Simulation summary

r²SCAN+rVV10 gives an unsupported 8-cation-layer (011) slab cleaved from ferroelectric o-Hf0.5Zr0.5O2 (Pca21) (polar axis c, Hf and Zr in alternate planes, at -1.5% biaxial strain, bare, faces named by its polarization as cut) (remark: not checked against measurements; the film left that phase as it relaxed, and what it became depends on the search) a mean bond length in cation layer 1 (counted from the polarization's positive face) of 2.104 Å, a mean bond length in cation layer 2 (counted from the polarization's positive face) of 2.131 Å, a mean bond length in cation layer 3 (counted from the polarization's positive face) of 2.116 Å, a mean bond length in cation layer 4 (counted from the polarization's positive face) of 2.123 Å, a mean bond length in cation layer 5 (counted from the polarization's positive face) of 2.123 Å and a mean bond length in cation layer 6 (counted from the polarization's positive face) of 2.116 Å.

r²SCAN+rVV10 gives a freestanding HfO2 membrane with (110) faces and 6 cation layers, derived from the tetragonal P42/nmc polymorph (indexed on a 3.6 × 3.6 × 5.2 Å cell, with 2 HCl taken up on each face per 26 Å² cell) (remark: not checked against measurements; it may have no barrier to the lower form; only metastable) a mean bond length in cation layer 1 (counted from the surface, mean of both faces) of 2.191 Å, a mean bond length in cation layer 2 (counted from the surface, mean of both faces) of 2.152 Å and a mean bond length in cation layer 3 (counted from the surface, mean of both faces) of 2.141 Å.

r²SCAN+rVV10 gives a free-standing (101) film of 5 cation layers cut from polar orthorhombic (Pca21) ZrO2 (polar axis c, bare, faces named by its polarization as cut) (remark: not checked against measurements; the film left that phase as it relaxed, and what it became depends on the search) a mean bond length in cation layer 1 (counted from the polarization's positive face) of 2.078 Å, a mean bond length in cation layer 2 (counted from the polarization's positive face) of 2.103 Å, a mean bond length in cation layer 3 (counted from the polarization's positive face) of 2.121 Å, a mean bond length in cation layer 4 (counted from the polarization's positive face) of 2.104 Å and a mean bond length in cation layer 5 (counted from the polarization's positive face) of 2.078 Å.

r²SCAN+rVV10 gives an isolated slab of 3 cation layers cleaved from bulk rutile TiO2 (P42/mnm) along the (100) plane (bare) (remark: not checked against measurements) a mean bond length in cation layer 1 (counted from the surface, mean of both faces) of 1.895 Å and a mean bond length in cation layer 2 (counted from the surface, mean of both faces) of 1.943 Å.